Within r2SCAN, Ba6Rh2Pd [P-31m] is found to have a mean atomic volume of 42 Å³ per atom.
Hg3Nb2SO4F10 [#43] was studied in r2SCAN+rVV10, where its asymmetry parameter of the electric field gradient at S equals 0.13.